hexagonal ZrCuGa (P-6m2, No. 187), scandium substituting for zirconium (site 1 of 2), 1 of 12 replaced by DFT (PBEsol) -> ΔE_sub 0.0 eV
2H-MoSe2 (P63/mmc), Ni substituting for Mo, 1 in 8 by r²SCAN+rVV10 (remark: doubtful: it includes the strain energy of another functional's geometry) -> ΔE_sub 3.7 eV
tetragonal IrAgCu6 (P4/mmm, No. 123), cadmium substituting for silver, 1 of 4 replaced by r²SCAN+SOC -> ΔE_sub -0.2 eV
PbCdSn2Se4 (P2/m), I substituting for Se (next to 1 Cd, 2 Pb and 3 Sn), 1 in 16 by hybrid DFT (HSE06) (remark: doubtful: it includes the strain energy of another functional's geometry) -> ΔE_sub 0.7 eV
tetradymite (Bi2Te2S) (R-3m), P substituting for Te, 1 in 14 by r²SCAN+D3(BJ) -> ΔE_sub 1.6 eV
wolframite-type scandium orthotantalate, hafnium substituting for scandium, 1 of 4 replaced by MS1 (remark: doubtful: it includes the strain energy of another functional's geometry) -> ΔE_sub 1.9 eV
AlTiNbO6 (Cc), Cd substituting for Al, 1 in 4 by MACE-MPA-0+D3(BJ) (machine-learned potential) -> ΔE_sub 5.0 eV
B20 NiSi (P213), Ir substituting for Si, 1 in 16 by DFT (PBEsol) -> ΔE_sub -1.1 eV
Heusler FeCo2Ga, hafnium substituting for gallium, 1 of 8 replaced by MACE-MPA-0 (machine-learned potential) -> ΔE_sub 0.4 eV
tetragonal LaRu2Ga2B (P4/mmm, No. 123), lithium substituting for gallium, 1 of 8 replaced by hybrid DFT (HSE06) -> ΔE_sub 1.6 eV
trigonal Ge2As2Te5 (P-3m1, No. 164), indium substituting for tellurium (next to 3 As), 1 of 20 replaced by hybrid DFT (HSE06) (remark: doubtful: it includes the strain energy of another functional's geometry) -> ΔE_sub 0.0 eV
orthorhombic RbCu2VS4 (Ama2, No. 40), thallium substituting for rubidium, 1 of 4 replaced by r²SCAN+SOC -> ΔE_sub 2.3 eV
orthorhombic Ca2AgAl7 (C222, No. 21), zinc substituting for aluminum (site 4 of 5), 1 of 21 replaced by hybrid DFT (HSE06) -> ΔE_sub -0.2 eV
atokite (Pd3Sn), aluminum substituting for palladium, 1 of 24 replaced by DFT (r2SCAN) -> ΔE_sub -0.3 eV
tetragonal Ba3NiN2O (P4/mmm, No. 123), arsenic substituting for oxygen, 1 of 4 replaced by DFT (PBEsol) -> ΔE_sub 4.5 eV
tetragonal MnFe2Al (I4/mmm, No. 139), bismuth substituting for manganese, 1 of 8 replaced by DFT (PBEsol) -> ΔE_sub 2.7 eV
monoclinic CoPdAs6 (C2/m, No. 12), germanium substituting for arsenic (site 3 of 4), 1 of 24 replaced by DFT (r2SCAN) -> ΔE_sub -0.1 eV
triclinic Li4MoO5 (P-1, No. 2), phosphorus substituting for oxygen (site 2 of 5), 1 of 20 replaced by BEEF-vdW (remark: doubtful: it includes the strain energy of another functional's geometry) -> ΔE_sub 6.6 eV
BaLaTi2O6 (P4/mmm), Y substituting for Ba, 1 in 4 by MACE-MPA-0 (machine-learned potential) -> ΔE_sub 1.0 eV
orthorhombic Ga5As3Se3 (Pmm2, No. 25), mercury substituting for gallium (next to 3 As and 1 Se), 1 of 30 replaced by DFT (PBEsol) -> ΔE_sub 1.3 eV
tetragonal LiCaUF8 (I-4, No. 82), molybdenum substituting for uranium, 1 of 4 replaced by DFT (r2SCAN) -> ΔE_sub 6.3 eV
chalcopyrite cadmium germanium diarsenide (I-42d, No. 122), yttrium substituting for cadmium, 1 of 10 replaced by SevenNet-0 (machine-learned potential) -> ΔE_sub -1.5 eV
tetragonal SrFe2PAs (I4mm, No. 107), lead substituting for arsenic, 1 of 5 replaced by r²SCAN+SOC -> ΔE_sub 2.6 eV
BaLaAgS3 (Cmcm), Bi substituting for S (5-fold site), 1 in 18 by DFT (PBEsol) -> ΔE_sub 3.2 eV
HfRhCoIn (I-4m2), Fe substituting for Rh, 1 in 8 by N12 (remark: doubtful: it includes the strain energy of another functional's geometry) -> ΔE_sub 1.1 eV
rhombohedral Hf6CN5 (R-3, No. 148), arsenic substituting for nitrogen (site 1 of 3), 1 of 20 replaced by DFT (r2SCAN) (remark: doubtful) -> ΔE_sub 4.7 eV
rhombohedral Ge2Si3C2 (R3m, No. 160), arsenic substituting for germanium (site 1 of 4), 1 of 12 replaced by DFT (PBEsol) (remark: doubtful: it relaxed to a cell whose proportions differ from the given one's by over 8%) -> ΔE_sub -0.1 eV
tetragonal Fe4Al3B2 (P4/mmm, No. 123), platinum substituting for iron (14-fold site), 1 of 16 replaced by DFT (PBEsol) -> ΔE_sub 0.0 eV
monoclinic Ta3RuSe8 (Cm, No. 8), arsenic substituting for selenium (site 2 of 4), 1 of 16 replaced by PET-MAD-S 1.6 (machine-learned potential) (remark: doubtful: it includes the strain energy of another functional's geometry) -> ΔE_sub 1.5 eV
MoP2 (Cmc21), Ta substituting for Mo, 1 in 12 by PET-OMat-S (machine-learned potential) -> ΔE_sub -0.2 eV
hexagonal TaNbV2N4 (P-6m2, No. 187), oxygen substituting for nitrogen (next to 3 Ta and 3 V), 1 of 16 replaced by vdW-DF-cx (remark: doubtful: it includes the strain energy of another functional's geometry) -> ΔE_sub -0.7 eV
tetragonal BaAu3Si (I4mm, No. 107), lithium substituting for gold (9-fold site), 1 of 15 replaced by PET-OMat-S (machine-learned potential) -> ΔE_sub 0.0 eV